First-principles data

low-density amorphous structure of InGaZnO4 at 4.75 grams per cubic centimetre, Ga atom (neighbours O at 1.83, 1.85 and 1.86 Å; H at 1.60 Å; nearest metal Zn at 3.12 Å; 1.6 Å from the defect) at an O vacancy holding one H (charge +1; as H on metal; the missing O was bonded to 2 In, 1 Ga and 1 Zn; nearest metals Zn at 2.1 Å, Ga at 2.2 Å, In at 2.6 Å, In at 2.7 Å and Ga at 3.3 Å) by LAK ΔSCF on r2SCAN geometries (remark: not checked against measurements; a learned potential made the glass; without the cell's charged background, about 0.2 eV higher per unit of positive charge) → Ga 2p core-level binding energy shift relative to the Ga average in the defect-free film -0.08 eV